DFT results

non-crystalline ZrO₂–GeO₂ (64 mol% ZrO₂, 36 mol% GeO₂) by r2SCAN+rVV10 (remark: a learned potential made the glass) → ρ 4.995 g/cm^3, modulus of elasticity in tension 109 GPa, mean number of nearest neighbours around a cation 5.80, mean bond length ⟨d⟩ 2.042 Å, formation energy relative to the pure elements -2.96 eV atom⁻¹
non-crystalline Te₄₀Se₃₀Ge₂₀Ag₁₀ by r2SCAN with HSE06's shift (remark: a learned potential made the glass; this method failed a lab check: Tauc gap, between like materials) → theoretical Tauc band gap 0.770 eV
non-crystalline SiO₂–ZrO₂–B₂O₃ (62.6 mol% SiO₂, 25.7 mol% ZrO₂, 11.7 mol% B₂O₃) by r2SCAN+rVV10 (remark: a learned potential made the glass) → ρ 2.838 g/cm^3, modulus of elasticity in tension 60.2 GPa, mean number of nearest neighbours around a cation 4.14, mean bond length ⟨d⟩ 1.712 Å, formation energy relative to the pure elements -3.01 eV atom⁻¹
amorphous Zr oxide by DFT (r2SCAN) (remark: a learned potential made the glass) → static dielectric constant 25.9